Simulation summary

Formula & Symmetry & Case & Method & Result & experimental value \\
\hline
cassiterite (O2Sn) & - & +1.5% biaxial strain in the (001) plane & PET-OMat-S (machine-learned potential) & lattice thermal conductivity (κxx + κyy + κzz)/3 at 300 K 32.56 W/m-K; lattice thermal conductivity perpendicular to the c axis at 300 K 24.85 W/m-K; lattice thermal conductivity parallel to c (300 K) 47.97 W/m-K; isotopically pure lattice thermal conductivity κ_pure at 300 K, averaged over x, y and z 34.25 W/m-K & unstrained O2Sn (P42/mnm): thermal conductivity 0.311 W/(cm K), or 31.1 W/(m K) (ceramic, 315 K, 98 wt% O2Sn, bulk density 6.5 g/cm3); unstrained O2Sn (rutile, P42/mnm): thermal conductivity 55 W/(m K) (in the basal plane); unstrained O2Sn (tetragonal, P42/mnm): thermal conductivity 51.4 W/(m K) (single crystal, along c, 298 K, laser flash) \\
PbS2Zn & P-4m2, No. 115 & - & BLYP & lowest zone-centre optic mode frequency (negative when imaginary) 60.25 1/cm & - \\